Ga3Al5PAs7 (space group Pm, monoclinic)
functional: DFT (LDA)
theoretical max. energy gap near E_F: 1.242 eV
theoretical HOMO-LUMO gap: 1.242 eV

stannite Cu2ZnSiTe4 (space group I-42m, tetragonal), Pt_Si, on 1 of 4 sublattice sites
functional: DFT-HSE06
theoretical max. energy gap near E_F: 0.257 eV
theoretical HOMO-LUMO gap: 0.000 eV
experiment: undoped Cu2ZnSiTe4 (tetragonal, I-42m): band gap = 1.47 eV

Al6C3N2 (space group R-3m, rhombohedral), Mo_Al (next to 3 C), on 1 of 18 sublattice sites
functional: PBE0
remark: doubtful: the k-mesh, or the interpolation on it, may be too coarse
theoretical max. energy gap near E_F: 1.142 eV
net spin magnetisation per cell: 1 μ_B

Cs3ReO5 (space group Cmcm, orthorhombic), S_O (site 3 of 3), on 1 of 20 sublattice sites
functional: MN15
theoretical max. energy gap near E_F: 4.681 eV
theoretical HOMO-LUMO gap: 4.681 eV

K3TaSe2Po2 (space group Fmm2), I substituting for Po, 1 in 8
functional: DFT-HSE06
theoretical max. energy gap near E_F: 1.080 eV
theoretical HOMO-LUMO gap: 1.024 eV
net spin magnetisation per cell: 1 μ_B
largest atomic spin magnetic moment: 0.569 μ_B

astatine (At), Te_At in a sheet, on 1 of 32 sublattice sites
functional: DFT (LDA)
theoretical max. energy gap near E_F: 0.300 eV
theoretical HOMO-LUMO gap: 0.136 eV

AsOF (space group Cc, monoclinic), Ni_As, on 1 of 12 sublattice sites
functional: HSEsol
theoretical max. energy gap near E_F: 2.264 eV
theoretical HOMO-LUMO gap: 2.143 eV
net spin magnetisation per cell: 3 μ_B
largest atomic spin magnetic moment: 2.075 μ_B

Ga5Al2P3As4 (space group P1, triclinic), Sn_Al (next to 4 As), on 1 of 4 sublattice sites
functional: DFT-HSE06
theoretical max. energy gap near E_F: 1.675 eV
theoretical HOMO-LUMO gap: 0.000 eV